First-principles data

MgZnSiO₄ (Imma, No. 74), neutral V_Zn center, 28-atom supercell by PBEsol -> mean radial shift ⟨Δr⟩ of the defect's first neighbours (negative if inward) 0.079 Å, largest atomic shift in the host crystal 0.150 Å